At the r²SCAN+rVV10 level, the cubic Rb2S (110)/tetragonal CuInS2 (110) interface shows a work of interfacial separation of 0.863 J m-2, a d_min (film–substrate) of 2.46 Å and an interface dipole of -2.59 eV. As measured, Mg on GaN has a Schottky barrier for electrons of 0.77 eV (n-type, ion sputtered and annealed, XPS) and a Schottky barrier for holes of 1.92 eV (p-type, ion sputtered and annealed, XPS). According to r²SCAN+rVV10 with HSE06 band edges, a film of hexagonal Mg (0001) on hexagonal GaN (11-20), lattice match 4 (remark: this method failed a lab check: a barrier's change between two metals on one substrate) has an E_c − E_F at the interface of 1.34 eV and an E_F − E_v at the interface of 1.86 eV. According to r²SCAN+rVV10, the orthorhombic MoO3 (100)/orthorhombic Sc2Se3 (001) interface has a work of interfacial separation of 0.511 J m-2, a d_min (film–substrate) of 2.25 Å and an interface dipole of 1.24 eV. At the r²SCAN+rVV10 level, P63/mmc BN(0001) on F-43m CuCl(110) shows a work of interfacial separation of 0.224 J m-2, a d_min (film–substrate) of 3.20 Å and an interface dipole of -0.102 eV. According to r²SCAN+rVV10 with HSE06 band edges, Fddd TiSi2(001) on P212121 BeO2H2(101) (remark: this method failed a lab check: a barrier's change between two metals on one substrate) has an E_c − E_F at the interface of 1.73 eV and an E_F − E_v at the interface of 5.88 eV. At the r²SCAN+rVV10 with HSE06 band edges level, the trigonal GeO2 (10-10)/orthorhombic LaFeO3 (110) interface shows a valence-band offset (GeO2 minus LaFeO3) of -2.04 eV and a conduction-band offset (GeO2 minus LaFeO3) of -0.262 eV. At the HSE06+SOC level, the In0.375Al0.125Ga0.5As0.375Sb0.625/Al0.5Ga0.5As0.375Sb0.625 heterojunction (substrate: InAs(001)) shows a conduction-band offset (Al0.5Ga0.5As0.375Sb0.625 minus In0.375Al0.125Ga0.5As0.375Sb0.625) of 0.505 eV, a valence-band offset (In0.375Al0.125Ga0.5As0.375Sb0.625 minus Al0.5Ga0.5As0.375Sb0.625) of 0.0917 eV, a theoretical energy gap of In0.375Al0.125Ga0.5As0.375Sb0.625 of 0.498 eV and a theoretical energy gap of Al0.5Ga0.5As0.375Sb0.625 of 1.09 eV. According to r²SCAN+rVV10, the fcc Pt (100)/β-SiB3 (110) interface, lattice match 2 (remark: this method failed a lab check: work of separation) has a work of interfacial separation of 4.19 J m-2.